DFT results

Compound  Space group  Theory  Remark  ΔE_mix vs. Amm2 B₂Al₂P₃As and Amm2 B₂Al₂P₃Sb [meV atom⁻¹]
B4Al4P6SbAs  Imm2  DFT (PBE)  doubtful: it includes the strain energy of another functional's geometry  3.171